First-principles data

YAgZn4 in P6/mmm; r2SCAN; shortest Zn–Zn bond length 2.49 Å; NN Ag–Zn separation 2.86 Å; NN Y–Zn separation 3.11 Å
Na4NiCo3O8 in R-3m; r2SCAN+U; magnetisation μ0M 0.077 T; spin polarisation P(EF) 100 %
Sm2Pd2In in P4/mbm; r2SCAN; elastic stiffness C11 118 GPa; elastic stiffness C12 73.2 GPa; elastic stiffness C13 73.3 GPa; elastic stiffness C33 116 GPa; elastic stiffness C44 42.5 GPa; elastic stiffness C66 40.1 GPa
Sc4In3Si in Pmm2; r2SCAN; NN In–Si separation 2.71 Å; NN Sc–Si separation 2.80 Å; shortest In–In bond length 2.83 Å; NN Sc–In separation 2.91 Å
SeS in C2; r2SCAN+rVV10; K0 11 GPa
Li4CrVO6 in C2; r2SCAN+U; formation energy -2.39 eV atom⁻¹
Ba3Al4O9 in P-1; r2SCAN shifted to the HSE06 gap; refractive index n (λ → ∞) 1.70; high-frequency dielectric constant ε∞ 2.87; refractive index at 589 nm 1.72; long-wavelength refractive-index anisotropy 0.017; birefringence Δn at 589 nm 0.018; Abbe coefficient 52
Na3Bi2PuTe6 in C2/m; r2SCAN+rVV10; hole effective mass along b 7.3 mₑ; hole effective mass at 11° from [10−1] 9.2 mₑ; hole effective mass at 10° from [101] 13 mₑ